Formula & Functional & Cell volume per atom [Å^3/atom] \\
\hline
Heusler ScNi$_{2}$Al & revTPSS & 13.4 \\